First-principles data

B3LYP-D4/C-PCM run on second intermediate in the aqueous cleavage of the Ge-Cl bond of Ge(OH)3-Cl by HF, 3 further explicit waters, etchant at 1 mol/L, associative path; at this point: adduct finished: Ge-Cl distance (bond to the leaving group) = 2.193 Å, Ge-F distance (new bond) = 1.842 Å, angle between the new bond and the bond to the leaving group = 92 degrees
PBE0-D3(BJ) run on gaseous GeCl2(py), py: pyridine finished: Ge-Cl distance (centre to ligand) = 2.244 Å, Ge-N distance (centre to ligand) = 2.157 Å, intrinsic atomic orbital charge on the central Ge = 0.51 e, Bader charge on the central Ge = 1.13 e
PBE0-D3(BJ) run on gaseous GeCl3(NCO) finished: Ge-Cl distance (centre to ligand) = 2.118 Å, Ge-N distance (centre to ligand) = 1.797 Å, intrinsic atomic orbital charge on the central Ge = 1.16 e, Bader charge on the central Ge = 2.10 e
ωB97X-D3(BJ) run on gaseous GeCl(NH2), name: amidochlorogermanium finished: Ge-Cl distance = 2.203 Å, Ge-N distance = 1.808 Å, Cl-Ge-N angle = 96 degrees
ωB97X-D3(BJ) run on GeCl4 + BH3 → GeHCl3 + BH2Cl TS (ligand exchange, gas phase), along the singlet reaction coordinate finished: Ge-Cl distance (breaking bond) = 2.36 Å, Ge-Cl Mayer bond order (breaking bond) = 0.55, B-H distance (breaking bond) = 1.27 Å, B-H Mayer bond order (breaking bond) = 0.59, Ge-H distance (forming bond) = 1.79 Å, Ge-H Mayer bond order (forming bond) = 0.35
PBE0-D3(BJ) run on gaseous GeCl2(NH3) finished: Ge-Cl distance (centre to ligand) = 2.247 Å, Ge-N distance (centre to ligand) = 2.181 Å, intrinsic atomic orbital charge on the central Ge = 0.54 e, Bader charge on the central Ge = 1.13 e